First-principles data

| Crystal | Symmetry | Case | Method | Electron affinity χ [eV] |
|---|---|---|---|---|
| rhombohedral CsBrF6 | R-3m, No. 166 | (11-20) slab, t_film = 14.4 Å | DFT-HSE06 | 4.04 |
| tetragonal SnGe2 | I4_1/amd, No. 141 | (0 0 1) slab, H-capped slab of thickness 13.5 Å | DFT-HSE06 | 3.93 |